First-principles data

Compound & Symmetry & Case & Method & Remark & Result & measured \\
\hline
VMnN & I41md & - & DFT-PBE & doubtful & electronic density of states near the Fermi level (within about 0.2 eV) 0.566 states/eV per atom; near-E$_F$ spin polarization -30.42 %; max. atomic spin moment m$_s$ 1.693 μ_B & - \\
Pt$_5$PdSi$_3$ & No. 5 & Co on the Pd site (Co$_{\mathrm{Pd}}$), substituted fraction x = 1/4 & DFT-r2SCAN & doubtful: it includes the strain energy of another functional's geometry & substitution energy E$_{sub}$ 0.68 eV & - \\
Hf3ZrN4 & Cm & - & DFT-PBE & - & lattice constant a 6.335 Å; b lattice parameter 10.93 Å; lattice parameter c 3.167 Å & - \\
CuPt-ordered In$_{0.5}$Ga$_{0.5}$As & No. 160 & - & DFT-r2SCAN & doubtful: the gap is so narrow that the bands may be crossed or inverted & calculated band-gap energy 0.12 eV & In0.5Ga0.5As (alloy, F-43m): band gap 0.81 eV \\
HfZr$_2$SeS$_5$ & - & 2D slab & DFT-PBE & - & ionization energy 6.17 eV & - \\
CrB-type NbB & - & - & DFT-r2SCAN & - & electronic density of states near the Fermi level (within about 0.2 eV) 0.226 states/eV per atom; ⟨v$_F$⟩ 6.144 10⁵ m/s & - \\
ordered Cd$_{0.5}$Zn$_{0.5}$S & No. 115 & Au on the Cd site (Au$_{\mathrm{Cd}}$), substituted fraction x = 1/8 & DFT-r2SCAN & - & lattice constant a 3.927 Å; lattice parameter c 5.738 Å; volumetric strain based on volume per atom -0.882 % & - \\
zinc-blende Si$_{0.5}$Ge$_{0.5}$ (1 1 0) surface & No. 216 & H-terminated 9.9 Å slab & LAK & doubtful: it includes the strain energy of another functional's geometry & surface energy referenced to the bulk and molecular H$_2$ 0.135 J/m² & - \\
WCrN$_2$ (1 1 0) surface & No. 107 & 3.9 Å thin film & DFT-PBE & doubtful: the k-mesh, or the interpolation on it, may be too coarse & electronic density of states near the Fermi level (within about 0.2 eV) 0.504 states/eV per atom & - \\
ZnCr2S4 & I41/amd & P substituting for S, 1 in 16 & DFT-r2SCAN & - & total spin moment m$_s$ of the cell 23 μ_B; max. atomic spin moment m$_s$ 2.771 μ_B & - \\
GaAl3N4 & P-43m & O substituting for N, 1 in 16 & DFT (LDA) & doubtful & total spin moment m$_s$ of the cell 0.000 μ_B; max. atomic spin moment m$_s$ 0.000 μ_B & - \\
ordered In$_{0.5}$GaAl$_{0.5}$O$_3$ & No. 8 & neutral antisite Al on the Ga sublattice (Al$_{\mathrm{Ga}}$) (6-fold site), 30 atoms per supercell, pure elements as reference & DFT-PBEsol & - & formation enthalpy -2.85 eV & - \\
Ruddlesden–Popper Li$_2$SrNb$_2$O$_7$ & No. 63 & neutral H interstitial (H$_{\mathrm{i}}$), 24 atoms per supercell, pure elements as reference & MACE-MPA-0 (machine-learned potential) & - & formation enthalpy 0.20 eV & - \\
SnSiC2 & P3m1 & neutral C vacancy (site 1 of 6), 36-atom cell & DFT-PBEsol & doubtful: the moment doesn't fit the electron count, so bands are partly filled on this k-mesh & total spin moment m$_s$ of the cell 1.629 μ_B; max. atomic spin moment m$_s$ 0.155 μ_B & - \\
Na$_3$Li$_3$Cl$_4$Br$_2$ & No. 12 & - & DFT (LDA) & - & electron effective mass 0.37 m₀ & - \\
β-Ge$_3$N$_4$ (0001) surface & - & 7.8 Å thin film & PBE+D3 & - & ionization energy 5.75 eV & - \\
B3 AlSb (1 1 0) surface & - & 4.4 Å thin film & HSE06@PBE & - & ionization energy 5.49 eV & ionisation energy 5.22 eV (single crystal, (110) face, 2e+17 carriers per cm³, 300 K, p-type, photoemission threshold) \\
RuCoAl$_2$ (1 1 0) surface & No. 123 & 4.1 Å thin film & DFT-PBE & - & vacuum work function 4.71 eV & - \\
RuCoAl$_4$ & No. 166 & - & DFT-PBEsol & - & volume 15.5 Å^3/atom & - \\
In4Al2As5Sb & P1 & Sn substituting for Al (site 1 of 2), 1 in 4 & DFT (LDA) & doubtful: it includes the strain energy of another functional's geometry & substitution energy E$_{sub}$ 1.13 eV & - \\
Si4GeC3 & P-43m & - & SCAN & doubtful & electronic density of states near the Fermi level (within about 0.4 eV) 0.094 states/eV per atom & - \\
Ge3SiO8 & P2/m & F substituting for O (site 2 of 4), 6.25% F & DFT-PBEsol & - & calculated largest energy gap near the Fermi level 1.633 eV; calculated ε(lowest unoccupied) − ε(highest occupied) 0.000 eV & - \\
ordered Hf$_{0.5}$Ti$_{0.5}$N (1 1 0) surface & No. 123 & 4.4 Å thin film & DFT-PBE & doubtful: it includes the strain energy of another functional's geometry & surface energy σ 1.39 J/m² & - \\
In$_2$Si$_2$O$_7$ & No. 12 & neutral Si vacancy (V$_{\mathrm{Si}}$), supercell of 33 atoms & DFT-PBE & - & total spin moment m$_s$ of the cell 4 μ_B & - \\